Task: estimate the r2SCAN meta-GGA result for RbNd2CuS4 in Cmcm.
Answer: wavenumber shift per unit pressure of the highest-lying mode 5.7 cm-1/GPa, γ_i of the highest-frequency mode 0.94, lowest Grüneisen parameter among modes from 50 cm-1 upward 0.2 and elastic bulk modulus 53 GPa

Task: estimate the r2SCAN meta-GGA result for Ba3V4O13 in C2/c.
Answer: wavenumber shift per unit pressure of the highest-lying mode 5.3 cm-1/GPa, γ_i of the highest-frequency mode 0.23 and elastic bulk modulus 42 GPa

Task: estimate the r2SCAN meta-GGA result for YbClF in P4/nmm.
Answer: wavenumber shift per unit pressure of the highest-lying mode 5.1 cm-1/GPa, γ_i of the highest-frequency mode 0.96, lowest Grüneisen parameter among modes from 50 cm-1 upward 0.96 and elastic bulk modulus 63 GPa

Q: What does r2SCAN meta-GGA give for Mg3Mn2Al18 in Fd-3m?
A: The wavenumber shift per unit pressure of the highest-lying mode is 7.6 cm-1/GPa, the γ_i of the highest-frequency mode is 1.54, the lowest Grüneisen parameter among modes from 50 cm-1 upward is 0.5 and the elastic bulk modulus is 80 GPa.

Task: estimate the r2SCAN meta-GGA result for CoPd2 in Immm.
Answer: wavenumber shift per unit pressure of the highest-lying mode 2.8 cm-1/GPa, γ_i of the highest-frequency mode 2.19, lowest Grüneisen parameter among modes from 50 cm-1 upward 2.19 and elastic bulk modulus 173 GPa

Q: What does r²SCAN+rVV10 give for AgMg2InTe4 in I-42m?
A: The wavenumber shift per unit pressure of the highest-lying mode is 8.0 cm-1/GPa, the γ_i of the highest-frequency mode is 1.27, the lowest Grüneisen parameter among modes from 50 cm-1 upward is -1.3 and the elastic bulk modulus is 41 GPa.

Q: What does r²SCAN+rVV10 give for Sr2As in I4/mmm?
A: The wavenumber shift per unit pressure of the highest-lying mode is 5.2 cm-1/GPa, the γ_i of the highest-frequency mode is 1.10, the lowest Grüneisen parameter among modes from 50 cm-1 upward is 0.3 and the elastic bulk modulus is 33 GPa.

Task: estimate the r²SCAN+rVV10 result for V2Se9 in C2/c.
Answer: wavenumber shift per unit pressure of the highest-lying mode 3.1 cm-1/GPa, γ_i of the highest-frequency mode 0.16, lowest Grüneisen parameter among modes from 50 cm-1 upward -0.06 and elastic bulk modulus 18 GPa